DFT results

Within HSE, K19BaO(CN2)8F3 (Cm) is found to have a computed band gap including spin-orbit coupling of 4.53 eV. Within r²SCAN, KSn₂I₄Br (I4/mcm) is found to have a V/N of 37.8 Å³/atom. Within r²SCAN, Zn₂PtO₄ (Cm) is found to have a K0 of 174 GPa. Within r2SCAN+rVV10, HfTi₂O₆ (Fddd) is found to have a surface energy weighted by Wulff facet area fractions of 0.95 J m-2, a percentage of total facet area from the dominant form in the equilibrium morphology of 83 %, a flatness of the Wulff polyhedron of 1.01, an elongation ratio of the Wulff shape of 1.16, an equilibrium morphology sphericity of 0.88 and a nanoparticle formation energy (size 5 nm) of -3.392 eV atom⁻¹. Within r²SCAN, Pd5Pt3As16 (R-3) is found to have a formation energy of -0.44 eV atom⁻¹. Within r²SCAN, B₂AsP (P4̄m2) is found to have a density ρ of 4.18 g/cm³, an energy above the convex hull of competing phases of 34 meV per atom and a cohesive energy Ec of 4.92 eV atom⁻¹. Within r²SCAN, the FePd₁₃ (011) surface (C2/m) is found to have a workfunction of 4.88 eV. Within r2SCAN+U, LiNiSi₂O₆ clinopyroxene (P2₁/c) is found to have a V/N of 9.9 Å³/atom. chalcopyrite BeSiAs₂ was studied in DD-RSH-CAM with spin-orbit coupling, where its computed DD-RSH-CAM Eg(min. direct) − Eg(fundamental) equals 0.02 eV. Within r2SCAN+rVV10, SrSnAs₂ (R3̄m) is found to have a shear modulus of elasticity of 29 GPa and a Young's modulus of 75 GPa. Within r²SCAN, KW₅ReAsTe₇ (P1) is found to have a formation energy of -0.17 eV atom⁻¹. Within r2SCAN+rVV10, Mg₃Se₂S (Immm) is found to have a formation energy of -1.54 eV atom⁻¹.